Computed values

Task: estimate the optB88-vdW//rev-vdW-DF2 result for CH₂CC_ads → CHCC_ads + H_ads on silicon-terminated tetragonal MoSi₂(112) (remark: not checked against measurements).
Answer: reaction energy with each species adsorbed separately -0.43 eV

Task: estimate the r²SCAN+rVV10 result for one Sb atom on unsupported monolayer 1H-MoS₂ with a 21.8° tilt boundary of pentagon-heptagon pairs, S-S bonded (where it lands).
Answer: Sb Bader charge 0.55 e, Hirshfeld spin population of Sb, N↑ − N↓ 1.65 μ_B, total magnetic moment 1 μ_B and shortest Sb-S distance 2.44 Å

Q: What does r²SCAN-D4//ωB97X-D3(BJ) give for the gas-phase dissociative electron attachment e⁻ + GeCl4(NHMe2) → GeCl3(NHMe2)⁻ (as loosely held pieces) + Cl (remark: not checked against measurements)?
A: The reaction threshold energy from thermochemistry at 0 K is -0.01 eV.

Q: What does r²SCAN-D4//ωB97X-D3(BJ) give for gaseous Ni(OH)(acac) (name: (acetylacetonato)(hydroxo)nickel) (remark: not checked against measurements; an electronic state is unsure)?
A: The IE_v is 8.21 eV.

Task: estimate the scalar-relativistic Hartree-Fock result for an isolated O⁰–Pd⁰ atom pair (lowest electronic state found, head-on collision, by centre-of-mass energy) (remark: not checked against measurements).
Answer: r_min at 3 eV 1.488 Å, r_min at 10 eV 1.288 Å, r_min at 30 eV 1.082 Å, r_min at 100 eV 0.845 Å, r_min at 300 eV 0.647 Å and r_min at 1000 eV 0.4511 Å

Q: What does r²SCAN+rVV10 give for an N atom (in a molecule with no bond to the surface; bonded to 2 C and Hf; one of 4 alike) of intact adsorbed Hf(NEtMe)4 on CH₃-terminated amorphous SiO₂ (4.1 Si-CH₃ nm⁻²) (coverage 0.69 per nm²) (remark: one small patch, and a learned potential made the glass)?
A: The d_N-C is 1.45 Å, the d_N-Hf is 2.04 Å and the height above the topmost non-hydrogen atom of the adsorbate-free surface is 3.2 Å.

Q: What does r2SCAN meta-GGA give for P21/c Hf₀.₅Zr₀.₅O₂ co-doped with 3.12% La on the cation sublattice and 1.56% F on the anion sublattice (stress-free, one quasi-random Zr16Hf15LaO63F cell)?
A: The average clamped static dielectric constant is 19.2, the minimum principal static dielectric constant (clamped, constant strain) is 15.8, the intermediate principal low-frequency dielectric constant at constant strain, ionic plus electronic is 20.1 and the largest principal static dielectric constant at fixed strain is 21.7.

Task: estimate the r²SCAN+rVV10 result for a vacuum-separated Hf₀.₅Zr₀.₅O₂ (100) slab containing 8 cation planes and constructed from the tetragonal structure (space group P42/nmc) (indexed on a 3.6 × 3.6 × 5.2 Å cell, Hf and Zr in alternate planes, at +3% biaxial strain, bare) (remark: not checked against measurements; it may have no barrier to the lower form; only metastable).
Answer: mean cation q_Bader (cation layer 1 from the surface, two-face average) 2.58 e, mean cation q_Bader (cation layer 2 from the surface, two-face average) 2.64 e, mean cation q_Bader (cation layer 3 from the surface, two-face average) 2.68 e and mean cation q_Bader (cation layer 4 from the surface, two-face average) 2.67 e

Task: estimate the r²SCAN ΔSCF on r²SCAN+rVV10 geometries result for an O atom (bonded to C and Ga; one of 6 alike) of gaseous tris(acetylacetonato)gallium (Ga(acac)3) (isolated molecule) (remark: its lab check passed, but lacked some of these elements).
Answer: O 1s core ionization energy (vacuum-level reference, calibrated using one measured peak) 536.80 eV, O 1s BE shift from O with 2 bonded H neighbors in H₂O vapor -3.09 eV, initial-state contribution to the O 1s core-level shift relative to O bonded to 2 H in gas-phase H₂O -0.46 eV and final-state effect on the O 1s core-electron binding energy shift from O bonded to 2 H in gaseous H₂O -2.63 eV

Q: What does HSE06 hybrid DFT give for the tetragonal P42/nmc phase of Hf₀.₅Zr₀.₅O₂ with Gd (12.5% of cation sites) and Ti (6.25% of cation sites), charge-balanced by vacancies on 3.12% of the O sublattice (stress-free, one quasi-random Hf13Zr13Gd4Ti2O62 cell) (remark: not checked against measurements; the tetragonal cell is distorted, and is tetragonal only on average; 4f levels left out)?
A: The calculated bandgap energy (counting any defect levels) is 5.19 eV.

Task: estimate the LC-ωPBE-D3(BJ)/SMD//B3LYP-D4 result for the nucleophilic cleavage by F⁻ of the Si–N bond in the Si(OH)₃-NH₂ cluster model of Si3N4 in aqueous media (3 further explicit waters, etchant at 1 mol/L, associative path) (remark: this method missed its lab check; the change with temperature is unreliable; ωB97M-V's Si-N barriers are far below those from measured etch rates).
Answer: log10 of the per-bond transition state theory rate in s⁻¹ at 80 °C in 1 M etchant 3.6

Task: estimate the ωB97M-V//ωB97X-D3(BJ) result for electron ionization of gaseous MgF with loss of a neutral fluorine atom to leave Mg⁺ + 2e⁻ (remark: not checked against measurements).
Answer: reaction threshold energy from thermochemistry at 0 K 11.95 eV

Q: What does r²SCAN+rVV10 give for one Cu atom on free-standing pristine monolayer 1T-TiS2 (where it lands)?
A: The Cu Bader charge is 0.54 e, the Hirshfeld spin population of Cu, N↑ − N↓ is 0.00 μ_B, the total magnetic moment is 0 μ_B, the shortest Cu-S distance is 2.16 Å and the shortest Cu-Ti distance is 2.84 Å.

Task: estimate the r2SCAN meta-GGA result for C15 HfW₂ (r2SCAN structure).
Answer: areal ballistic conductance for transport normal to the (001) plane 0.457 ×10¹⁵ S/m², areal ballistic conductance for transport normal to the (110) plane 0.467 ×10¹⁵ S/m² and areal ballistic conductance for transport normal to the (111) plane 0.465 ×10¹⁵ S/m²

Task: estimate the optB88-vdW//r²SCAN+rVV10 result for HfCl4 adsorbed on a full inhibitor layer of aniline (bound by aniline → C6H6N* + H*; 4.5 per nm²), less one molecule per cell, on clean C54-TiSi₂(001) surface (1.57 nm² cell) (remark: not checked against measurements; the slab has a lower form).
Answer: adsorption energy of the intact molecule, negative when bound -0.91 eV

Q: What does r²SCAN+rVV10 give for Pt(MeCp)Me3 adsorbed on bare α-Al2O3(0001) (coverage 0.73 per nm², intact)?
A: The closest bonding distance of adsorbate C to surface Al is 2.20 Å, the largest change in platinum-carbon bond length on adsorption is 0.059 Å and the largest Δd(C-C) on adsorption is 0.027 Å.